Calculated properties

| Formula | Space group | Case | Functional | F height above the topmost atom of the film [Å] | Shortest F–Al adsorbate–substrate distance [Å] |
|---|---|---|---|---|---|
| intermetallic IrAl | Pm-3m | self-supporting film (orientation (110), thickness 1.06 nm), 5 atomic planes, ordered array of 7.9 F adatoms per nm² on the upper surface | r2SCAN | 1.36 | 1.76 |